Computed values

| Crystal | Space group | Case | Functional | Remark | Heat of formation [eV atom⁻¹] | expt. |
|---|---|---|---|---|---|---|
| Nb₂WCrN₂ | P4mm | - | optB88-vdW | doubtful: it includes the strain energy of another functional's geometry | -1.01 | - |
| In8AlGa3P12 | P1 | - | GGA-PBEsol | - | -0.26 | - |
| AlGaTeSe | P3m1 | - | DFT-LDA | - | -0.45 | - |
| ordered GaTe₀.₂₅Se₀.₇₅ | P2/m | nanosheet, 1 layer | r2SCAN+D3(BJ) | - | -0.55 | - |
| GaSbSe₂Te | R3m | nanosheet, 1 layer | MACE-MPA-0+D3(BJ) (machine-learned potential) | - | -0.23 | - |
| VGeSi | F222 | - | GGA-PBEsol | doubtful: it includes the strain energy of another functional's geometry | -0.36 | - |
| AuBr | P4₂/ncm | nanosheet, 1 layer | DFT-LDA | doubtful: it includes the strain energy of another functional's geometry | -0.17 | - |
| Zr4CN3 | Pm-3m | - | MACE-MPA-0 (machine-learned potential) | - | -1.58 | - |
| merenskyite (PdTe₂) | - | - | GGA-PBE | - | -0.32 | formation enthalpy -75.75 kJ/mol, or -0.2617 eV/atom (298.15 K, solution calorimetry) |
| IrCo₂Al | Immm | - | GGA-PBE | doubtful: it includes the strain energy of another functional's geometry | -0.26 | - |
| YSc₃In₂P₅N | C2/m | - | GGA-PBEsol | - | -0.89 | - |
| thortveitite (Sc₂Si₂O₇) | C2/m | - | GGA-PBEsol | - | -3.27 | - |
| TaNbC2 | P4/mmm | - | GGA-PBEsol | - | -0.66 | - |
| TiNbN₂ | P6̄m2 | - | GGA-PBE | - | -1.40 | - |
| AuCuO₄F₂ | C2 | nanosheet, 1 layer | SevenNet-l3i5+D3(BJ) (machine-learned potential) | - | -0.37 | - |
| Al3InP2AsSb | Pmm2 | - | PET-MAD-S 1.6+D3(BJ) (machine-learned potential) | - | -0.45 | - |
| Sn₃Ge₄C₃ | Cm | - | MACE-MPA-0 (machine-learned potential) | - | 0.57 | - |
| ZrNBr | Pmmn | sheet, 1 layer | MACE-MPA-0+D3(BJ) (machine-learned potential) | - | -1.76 | - |
| AuCuSn2 | P-3m1 | - | GGA-PBEsol | - | -0.15 | - |
| ZrSnSe4 | P2/m | - | DFT-LDA | doubtful: it includes the strain energy of another functional's geometry | -0.83 | - |
| Zr₃ScB₂C₄ | Amm2 | - | GGA-PBEsol | - | -0.69 | - |
| GaAl₃As₂SbP | Pm | - | MS2 | doubtful: it includes the strain energy of another functional's geometry | -0.45 | - |
| LuIn₃ | Pm3̄m | - | PET-OMAD-S (machine-learned potential) | - | -0.37 | - |
| SnGe3SSe3 | R3m | - | r2SCAN+rVV10 | doubtful: it includes the strain energy of another functional's geometry | -0.25 | - |
| tetragonal scheelite BiVO₄ | I4₁/a | - | WC | doubtful: it includes the strain energy of another functional's geometry | -1.99 | - |
| InGaAsSb | R3m | - | GGA-PBE | - | -0.21 | - |
| β-GaSe | - | nanosheet, 1 layer | PET-OMat-S (machine-learned potential) | doubtful: it includes the strain energy of another functional's geometry | -0.58 | - |
| Zr₂N | P4₂/mnm | - | r²SCAN | - | -1.42 | - |
| Cs₄BiNbBr₄Cl₈ | C2/m | - | DFT-LDA | doubtful: it includes the strain energy of another functional's geometry | -1.67 | - |
| NaLaHfZrO₆ | I4̄ | - | MACE-MPA-0+D3(BJ) (machine-learned potential) | - | -3.42 | - |
| ordered Mg₀.₂₅Cd₀.₇₅O | Pm3̄m | - | r2SCAN+rVV10 | doubtful: it includes the strain energy of another functional's geometry | -1.65 | - |
| MoTe2 | P21/m | sheet, 1 layer | PET-OMat-S (machine-learned potential) | doubtful: it includes the strain energy of another functional's geometry | -0.26 | - |